Computed values

Q: What does DFT (PBEsol) give for Pca2₁ HfO₂ with 3.12% Sr on cation sites, compensated by vacancies on 1.56% of O sites (ε = -1% (biaxial), (001) film, Hf₃₁SrO₆₃ SQS supercell, uniform P reversal along the tetragonal-mediated path) (remark: not checked against measurements; the tetragonal structure is distorted)?
A: The transition-state energy for polarization switching, relative to the initial polar state is 69.2 meV per formula unit, the energy difference between the reversed and initial states at fixed dopant positions is 29.6 meV per formula unit and the half the switched polarization along c is 52.4 μC cm⁻².

Task: estimate the r²SCAN+rVV10 result for polar orthorhombic Hf₀.₅Zr₀.₅O₂ (space group 29) with a cation-site Si fraction of 3.12% (unstressed, one Zr₁₆Hf₁₅SiO₆₄ SQS, uniform polarization inversion, SA-type oxygen displacement across the cation planes, Pbcm structure on the path) (remark: not checked against measurements).
Answer: transition-state energy for polarization switching, relative to the initial polar state 158.1 meV per formula unit, energy difference between the reversed and initial states at fixed dopant positions 2.2 meV per formula unit and half the switched polarization along c 71.7 μC cm⁻²

Task: estimate the r²SCAN+rVV10 result for boron-doped wurtzite AlN (4.17% of cation sites) (ε = -3% (biaxial), (0001) film, Al₄₆B₂N₄₈ SQS supercell, collective wurtzite-to-wurtzite inversion via the layered-hexagonal geometry) (remark: not checked against measurements).
Answer: transition-state energy for polarization switching, relative to the initial polar state 657.4 meV per formula unit and energy difference between the reversed and initial states at fixed dopant positions 0.0 meV per formula unit

Q: What does r2SCAN meta-GGA give for wurtzite GaN co-doped with Ca (8.33% of cation sites) and Ge (8.33% of cation sites) (stress-free, one Ga₄₀Ca₄Ge₄N₄₈ SQS, homogeneous ferroelectric reversal along the path through the layered-hexagonal nonpolar reference) (remark: not checked against measurements)?
A: The transition-state energy for polarization switching, relative to the initial polar state is 430.8 meV per formula unit, the energy difference between the reversed and initial states at fixed dopant positions is 2.8 meV per formula unit and the half the switched polarization along c is 130.2 μC cm⁻².

Task: estimate the r2SCAN meta-GGA result for Pca2₁ HfO₂ with 9.38% Mn on cation sites, compensated by vacancies on 4.69% of O sites (0 GPa, one Hf₂₉Mn₃O₆₁ quasirandom supercell, lowest of the unconstrained ferroelectric switching paths found, 32 formula units) (remark: not checked against measurements; the polar phase is strongly distorted).
Answer: transition-state energy for polarization switching, relative to the initial polar state 51.2 meV per formula unit

Task: estimate the r2SCAN meta-GGA result for wurtzite GaN co-doped with Zn (4.17% of cation sites) and Si (4.17% of cation sites) (0 GPa, one Ga₄₄Zn₂Si₂N₄₈ quasirandom supercell, lowest of the unconstrained ferroelectric switching paths found, 48 formula units) (remark: not checked against measurements).
Answer: transition-state energy for polarization switching, relative to the initial polar state 114.7 meV per formula unit

Task: estimate the r²SCAN+rVV10 result for Pca2₁ Hf₀.₅Zr₀.₅O₂ with 12.5% Sc on cation sites, compensated by vacancies on 3.12% of O sites (0 GPa, one Hf₁₄Zr₁₄Sc₄O₆₂ quasirandom supercell, lowest of the unconstrained ferroelectric switching paths found, 32 formula units) (remark: not checked against measurements).
Answer: transition-state energy for polarization switching, relative to the initial polar state 21.3 meV per formula unit

Q: What does r2SCAN meta-GGA give for Pca2₁ ZrO₂ with 6.25% Al on cation sites, compensated by vacancies on 1.56% of O sites ((111) film, +1% biaxial strain, Zr₃₀Al₂O₆₃ SQS cell, homogeneous polarization switching via Pbcm with O crossing the cation planes) (remark: not checked against measurements)?
A: The transition-state energy for polarization switching, relative to the initial polar state is 154.3 meV per formula unit, the energy difference between the reversed and initial states at fixed dopant positions is 16.9 meV per formula unit and the half the switched polarization along c is 76.8 μC cm⁻².

Task: estimate the DFT (PBEsol) result for polar Pca2₁ orthorhombic HfO₂ (film orientation (001), biaxial strain 0%, switching mode uniform, path via tetragonal) (remark: not checked against measurements).
Answer: transition-state energy for polarization switching, relative to the initial polar state 82.9 meV per formula unit and half the switched polarization along c 54.4 μC cm⁻²

Task: estimate the r2SCAN meta-GGA result for beryllium-doped wurtzite Zn₀.₆₇Mg₀.₃₃O (8.33% of cation sites) (stress-free, one Zn₂₈Mg₁₆Be₄O₄₈ SQS, homogeneous ferroelectric reversal along the path through the layered-hexagonal nonpolar reference) (remark: not checked against measurements).
Answer: transition-state energy for polarization switching, relative to the initial polar state 82.1 meV per formula unit, energy difference between the reversed and initial states at fixed dopant positions -1.1 meV per formula unit and half the switched polarization along c 84.1 μC cm⁻²

Task: estimate the r²SCAN+rVV10 result for indium-doped wurtzite Al₀.₇₅Sc₀.₂₅N (16.7% of cation sites) (stress-free, one Al₂₈Sc₁₂In₈N₄₈ SQS, homogeneous ferroelectric reversal along the path through the layered-hexagonal nonpolar reference) (remark: not checked against measurements).
Answer: transition-state energy for polarization switching, relative to the initial polar state 174.9 meV per formula unit, energy difference between the reversed and initial states at fixed dopant positions 3.1 meV per formula unit and half the switched polarization along c 115.9 μC cm⁻²

Q: What does r2SCAN meta-GGA give for wurtzite AlN co-doped with Zn (16.7% of cation sites) and Hf (16.7% of cation sites) (stress-free, one Al₃₂Zn₈Hf₈N₄₈ SQS, homogeneous ferroelectric reversal along the path through the layered-hexagonal nonpolar reference) (remark: not checked against measurements)?
A: The transition-state energy for polarization switching, relative to the initial polar state is 172.4 meV per formula unit, the energy difference between the reversed and initial states at fixed dopant positions is -7.9 meV per formula unit and the half the switched polarization along c is 120.6 μC cm⁻².

Q: What does HSE06 on r²SCAN+rVV10 geometries give for polar orthorhombic ZrO₂ (space group 29) with a cation-site Ce fraction of 6.25% ((001) film, -1% biaxial strain, Zr₃₀Ce₂O₆₄ SQS cell, homogeneous polarization switching via Pbcm with O crossing the cation planes) (remark: not checked against measurements)?
A: The transition-state energy for polarization switching, relative to the initial polar state is 159.2 meV per formula unit.

Task: estimate the r2SCAN meta-GGA result for polar orthorhombic ZrO₂ (space group Pca2_1) with 3.12% of the cations replaced by Gd and 1.56% of the anions replaced by F (0 GPa, one Zr₃₁GdO₆₃F quasirandom supercell, lowest of the unconstrained ferroelectric switching paths found, 32 formula units) (remark: not checked against measurements; its saddle is one of uniform reversal).
Answer: transition-state energy for polarization switching, relative to the initial polar state 38.5 meV per formula unit

Q: What does DFT-LDA give for wurtzite GaN co-doped with Mg (25% of cation sites) and Ta (12.5% of cation sites) (stress-free, one Ga₃₀Mg₁₂Ta₆N₄₈ SQS, homogeneous ferroelectric reversal along the path through the layered-hexagonal nonpolar reference) (remark: not checked against measurements)?
A: The transition-state energy for polarization switching, relative to the initial polar state is 195.3 meV per formula unit, the energy difference between the reversed and initial states at fixed dopant positions is 1.3 meV per formula unit and the half the switched polarization along c is 127.3 μC cm⁻².

Task: estimate the DFT-LDA result for Pca2₁ Hf₀.₅Zr₀.₅O₂ with 6.25% Y on cation sites, compensated by vacancies on 1.56% of O sites (ε = +1% (biaxial), (111) film, Hf₁₅Zr₁₅Y₂O₆₃ SQS supercell, uniform P reversal along the tetragonal-mediated path) (remark: not checked against measurements).
Answer: transition-state energy for polarization switching, relative to the initial polar state 38.9 meV per formula unit, energy difference between the reversed and initial states at fixed dopant positions 12.4 meV per formula unit and half the switched polarization along c 49.2 μC cm⁻²

Task: estimate the DFT (PBEsol) result for yttrium-doped wurtzite Al₀.₆₇Sc₀.₃₃N (2.08% of cation sites) (stress-free, one Al₃₁Sc₁₆YN₄₈ SQS, homogeneous ferroelectric reversal along the path through the layered-hexagonal nonpolar reference) (remark: not checked against measurements).
Answer: transition-state energy for polarization switching, relative to the initial polar state 56.6 meV per formula unit and energy difference between the reversed and initial states at fixed dopant positions 3.9 meV per formula unit

Task: estimate the r²SCAN+rVV10 result for Pca2₁ ZrO₂ with 6.25% Co on cation sites, compensated by vacancies on 3.12% of O sites (fully relaxed at zero stress, one Zr₃₀Co₂O₆₂ special quasirandom structure, uniform switching path that exchanges the polar and spacer layers) (remark: not checked against measurements).
Answer: transition-state energy for polarization switching, relative to the initial polar state 45.8 meV per formula unit, energy difference between the reversed and initial states at fixed dopant positions 40.7 meV per formula unit and half the switched polarization along c 45.4 μC cm⁻²

Q: What does DFT (PBEsol) give for wurtzite GaN co-doped with Li (4.17% of cation sites) and Zr (8.33% of cation sites) (0 GPa, one Ga₄₂Zr₄Li₂N₄₈ quasirandom supercell, lowest of the unconstrained ferroelectric switching paths found, 48 formula units) (remark: not checked against measurements)?
A: The transition-state energy for polarization switching, relative to the initial polar state is 88.6 meV per formula unit.

Task: estimate the DFT (PBEsol) result for polar orthorhombic (Pca21) Hf0.5Zr0.5O2 with Be on 3.12% of the cation sites and compensating vacancies on 1.56% of the O sites (stress-free, one quasi-random Zr16Hf15BeO63 cell, uniform polarization reversal with oxygen crossing the cation planes, through Pbcm) (remark: not checked against measurements).
Answer: transition-state energy for polarization switching, relative to the initial polar state 144.7 meV per formula unit, energy difference between the reversed and initial states at fixed dopant positions 0.8 meV per formula unit and half the switched polarization along c 71.0 μC cm⁻²

Q: What does HSE06 on r²SCAN+rVV10 geometries give for boron-doped wurtzite GaN (4.17% of cation sites) (film orientation (0001), +3% biaxial strain, single quasi-random Ga₄₆B₂N₄₈ supercell, lowest unconstrained path located for switching 48 formula units) (remark: not checked against measurements)?
A: The transition-state energy for polarization switching, relative to the initial polar state is 93.4 meV per formula unit.

Q: What does DFT-LDA give for scandium-doped wurtzite AlN (8.33% of cation sites) (ε = +3% (biaxial), (0001) film, Al₄₄Sc₄N₄₈ SQS supercell, collective wurtzite-to-wurtzite inversion via the layered-hexagonal geometry) (remark: not checked against measurements)?
A: The transition-state energy for polarization switching, relative to the initial polar state is 133.1 meV per formula unit and the energy difference between the reversed and initial states at fixed dopant positions is 0.0 meV per formula unit.

Q: What does HSE06 on r²SCAN+rVV10 geometries give for layer-ordered wurtzite AlN with B on 16.7% of cation sites, all in every second (0001) cation layer (free of stress, Al₄₀B₈N₄₈ per cell, easiest unconstrained route found for 180° polarization switching in 48 formula units) (remark: not checked against measurements)?
A: The transition-state energy for polarization switching, relative to the initial polar state is 78.6 meV per formula unit.

Task: estimate the HSE06 on r²SCAN+rVV10 geometries result for wurtzite GaN with B on 16.7% of the cation sites ((0001) film at -3% biaxial strain, one quasi-random Ga40B8N48 cell, uniform polarization reversal through the layered hexagonal structure) (remark: not checked against measurements).
Answer: transition-state energy for polarization switching, relative to the initial polar state 431.1 meV per formula unit